Calculated properties

According to r2SCAN+rVV10, monoclinic C14H12F2N4O4 (Cc) has a hole band mass in a direction inclined at 5° to [001] of 5.2 mₑ and an effective mass of holes at 5° to the bc-plane normal of 6.7 mₑ.